DFT results

Compound  Space group  System  Method  Result
NbZrB<sub>2</sub>  Amm2, no. 38  -  DFT (r2SCAN)  lattice constant a 3.184 Å; lattice constant b 3.409 Å; lattice constant c 9.183 Å
Sc<sub>2</sub>YN<sub>3</sub>  P2<sub>1</sub>/m, no. 11  (100)-oriented surface, d<sub>slab</sub> = 11.3 Å  DFT-LDA  ionization energy 3.45 eV
Zn<sub>4</sub>Ni<sub>2</sub>Y  I4/mmm, no. 139  (100)-oriented surface, d<sub>slab</sub> = 9.5 Å  DFT (r2SCAN)  surface energy 1.36 J/m²
Mo<sub>2</sub>Ti<sub>3</sub>Hf<sub>3</sub>N<sub>8</sub>  P2/m, no. 10  -  SOGGA  formation energy -1.54 eV per atom